## ordered Si$_{0.5}$Ge$_{0.5}$ (Pmma, orthorhombic), -1% (100) biaxial strain
PBE results
theoretical electronic band gap: 0.27 eV
experimental value: Si0.5Ge0.5 (alloy, amorphous): optical gap 1.45 eV (film, hydrogenated a-Si,Ge:H, about 50 at.% Ge, glow discharge, Tauc plot)

## Nb$_{3}$WO$_{8}$ (niobium tungsten oxide) (Immm, orthorhombic), -1% [010] uniaxial strain
PBEsol results
theoretical electronic band gap: 0.00 eV

## Al3B5N8 (Pmm2)
rev-vdW-DF2 results
theoretical electronic band gap: 2.74 eV

## AlAgOSe (Pmm2, orthorhombic), at a pressure of 2 GPa
PBEsol+D3(BJ) results
theoretical electronic band gap: 0.00 eV